compound & system & functional & remark & nuclear quadrupole coupling constant C_Q of ¹⁷O [MHz] \\
\hline
non-crystalline InGaZnO$_4$ & O atom (bonded to 1 In and 2 Ga; 3.00 Å from the defect) at an O vacancy holding one H (charge +1; as H on metal; the missing O was bonded to 1 Ga and 3 Zn; nearest metals Zn at 1.8 Å, Zn at 1.9 Å, Zn at 2.6 Å, Ga at 3.0 Å and In at 3.4 Å) & LAK on r2SCAN geometries & such values missed their lab check; a learned potential made the glass & 5.60 \\